Computed values

the gas-phase dissociation FeO2⁺ (rearranged) → FeO + O⁺ was studied in ωB97M-V//ωB97X-D3(BJ) (remark: not checked against measurements; unsure, as CCSD(T) disagrees; spin-contaminated; lacks the spin-orbit correction), where its dissociation energy at 0 K equals 8.26 eV. Within ωB97M-V//ωB97X-D3(BJ), the gas-phase dissociation BH3(NMe3)⁺ → BH3 + NMe3⁺ (remark: not checked against measurements) is found to have a dissociation energy at 0 K of 0.50 eV. Within ωB97M-V//ωB97X-D3(BJ), the gas-phase dissociation GaCl2(OPh)⁺ → GaCl2 + OPh⁺ (remark: not checked against measurements) is found to have a dissociation energy at 0 K of 3.28 eV. Within ωB97M-V//ωB97X-D3(BJ), CoF2(NH2)⁺ → F⁺ + CoF(NH2) in the gas phase (remark: not checked against measurements; a ground state's spin is unsure) is found to have a dissociation energy at 0 K of 10.64 eV. the H⁻ + SiO(OH) dissociation channel of isolated Si(O)H(OH)⁻ was studied in ωB97M-V//ωB97X-D3(BJ) (remark: not checked against measurements), where its dissociation energy at 0 K equals 3.45 eV. Within ωB97M-V//ωB97X-D3(BJ), the gas-phase dissociation InMeI⁺ → InMe + I⁺ (remark: not checked against measurements) is found to have a dissociation energy at 0 K of 5.25 eV. Within ωB97M-V//ωB97X-D3(BJ), the gas-phase dissociation MoSCl⁻ → MoS + Cl⁻ (remark: not checked against measurements) is found to have a dissociation energy at 0 K of 2.90 eV. Within ωB97M-V//ωB97X-D3(BJ), the gas-phase dissociation AlMe3(OMe2)⁺ → AlMe3⁺ + Me2O (remark: not checked against measurements) is found to have a dissociation energy at 0 K of 1.89 eV. Within ωB97M-V//ωB97X-D3(BJ), the gas-phase dissociation PtBr⁻ → Pt⁻ + Br (remark: not checked against measurements; unsure, as CCSD(T) disagrees; includes a large, rough spin-orbit shift) is found to have a dissociation energy at 0 K of 3.19 eV. the gas-phase dissociation pyridazine⁻ → C4H3N2⁻ (SMILES [c]1ccnnc1) + H was studied in ωB97M-V//ωB97X-D3(BJ) (remark: not checked against measurements; more diffuse functions might bind the anion more; the ion is at best metastable; a dipole-bound anion wouldn't show in this basis), where its dissociation energy at 0 K equals 2.83 eV. removal of one neutral hydrogen atom from gaseous WHCl2⁻ to leave WCl2⁻ was studied in ωB97M-V//ωB97X-D3(BJ) (remark: not checked against measurements; a ground state's spin is unsure), where its dissociation energy at 0 K equals 2.64 eV. LaCl2(SH)⁻(g) → LaCl2(g) + SH⁻(g) was studied in ωB97M-V//ωB97X-D3(BJ) (remark: not checked against measurements), where its dissociation energy at 0 K equals 3.08 eV.